Computed values

HfTi2Ru4Al [Pmmm, No. 47] by r²SCAN+SOC → density of states within about 0.4 eV of the Fermi energy 0.370 states/eV per atom, E_mix (ref. Hf3Ru4Al and Ti3Ru4Al, both Pmmm) 24.85 meV/atom
Ba2Ru2AsP [Imma] by BEEF-vdW (remark: doubtful: it includes the strain energy of another functional's geometry) → formation energy per atom -0.74 eV/atom
YHOSe [P21/m], (100) surface, 10.3 Å film by PBEsol → surface energy 0.51 J m-2
SrCa5Zn4Ga2 [P3m1, No. 156] by AM05 → density of states within about 0.4 eV of the Fermi energy 0.583 states/eV per atom